Calculated properties

Within PBE0, Ba4SrHf5O15 (space group R-3m) is found to have a DFT-PBE0 energy gap Eg of 5.96 eV. Within PBE0, inverse spinel SnZn2O4 (space group Imma) is found to have a DFT-PBE0 energy gap Eg of 3.53 eV. MoSi8As7S8 (space group P1) was studied in PBE0, where its DFT-PBE0 energy gap Eg equals 2.08 eV. LaSb3O9 (space group P2_1/m) was studied in PBE0, where its DFT-PBE0 energy gap Eg equals 4.05 eV.